- AlCa₂Pd₃ (#166): DFT-r2SCAN width of the hyperbolic region 0.00 eV, average interband dielectric loss factor ε″ over the 800–2500 nm band 37
- BaGa₂Ge₂Sr₂ (#71): DFT-r2SCAN DOS(E_F) 0.27 per eV per atom
- Lu2O2Se (P-3m1): DFT-r2SCAN volume per atom 16 Å^3/atom
- F₇PtY (#14): DFT-r2SCAN Pugh's ratio B/G 1.75, longitudinal wave velocity 4.27 km s⁻¹, sound velocity v_T (shear mode) 2.43 km s⁻¹, mean sound speed 2.70 km s⁻¹, Debye temp. 334 K, minimal lattice thermal conductivity (k_min) 0.88 W m⁻¹ K⁻¹
- Ag₃RuSc₂ (#123): DFT-r2SCAN ρλ figure of merit along the worst transport axis 21.0 ×10⁻¹⁶ Ω m²
- Au₃NSr₆ (#14): DFT-r2SCAN electron occupation of the 5d subshell per gold atom 9.9, centroid of the occupied Au 5d PDOS (E_F = 0) -4.60 eV, electron occupation of the 2p subshell per nitrogen atom 4.9, centroid of the occupied N 2p PDOS (E_F = 0) -2.00 eV
- InO₄P (#20): DFT-r2SCAN electron effective mass along b 0.47 m_e, m_e* along c 0.52 m_e, m_e*[100] 0.54 m_e
- TiP2S6 (P42/m): DFT-r2SCAN formation energy per atom -0.6 eV per atom
- AuCs₂KO₂ (#136): r2SCAN+rVV10 shifted to the HSE06 gap absorption threshold for vertical transitions at α = 1 μm⁻¹ 3.15 eV, calculated E_onset − E_g 0.44 eV, absorption threshold for vertical transitions at α = 10 μm⁻¹ 3.47 eV, 589 nm absorption coefficient due to k-conserving transitions 0.00 per μm, maximum theoretical PV efficiency for a 0.5-micrometer-thick absorber (direct absorption only) 3.2 %
- PtZn₁₆Zr₂ (#160): DFT-r2SCAN bare conduction-electron plasma energy E_p 3.65 eV, minimum Drude plasma frequency over polarization directions 3.52 eV, lowest-energy plasmon 13.66 eV, solar-weighted absorptance of an optically thick sample 42 %, light transmittance τ_v of a 10 nm layer 24 %, width of the hyperbolic region 0.00 eV
- Cs4CaCl6 (R-3c): r2SCAN+rVV10 m*_DOS (electrons) 0.48 m_e, 300 K effective density of conduction-band states N_C 8.3e+18 per cm³, splitting between the lowest and second-lowest conduction bands 0.50 eV, effective mass of a hole (m*_h) 17 m_e, hole density-of-states effective mass 16 m_e, effective valence band density of states (300 K) 1.6e+21 per cm³
- burpalite (CaF₂Na₂O₇Si₂Zr): DFT-r2SCAN principal component of the electric field gradient at the calcium site -6.32 ×10²¹ V/m², asymmetry parameter of the electric field gradient at Ca 0.50, absolute value of eQV_zz/h at the calcium nucleus 6.24 MHz, highest ν_NQR(Ca) 1.30 MHz, principal component of the electric field gradient at the zirconium site 4.45 ×10²¹ V/m², asymmetry parameter of the electric field gradient at Zr 0.90
- P₄RhSi₄ (#1): DFT-r2SCAN C11 169 GPa, C12 86.4 GPa, C13 67.6 GPa, C22 186 GPa, C23 69.8 GPa, C33 184 GPa
- BaSrCuS3 (Cmcm): r2SCAN+rVV10 rigidity modulus 14.9 GPa, modulus of elasticity 39.2 GPa, Poisson ratio 0.32, theoretical density 4.24 g/cm3, inverse volume compressibility 34.5 GPa, universal elastic anisotropy index 6.3
- H₄Rb₆S (#63): r2SCAN+rVV10 energy offset between the first and second valence bands 0.00 eV
- Rh₅Sr₂Zn₅ (#47): DFT-r2SCAN Bader volume averaged over Sr sites 17.7 Å³, Bader volume averaged over Rh sites 20.7 Å³, Bader volume averaged over Zn sites 14.0 Å³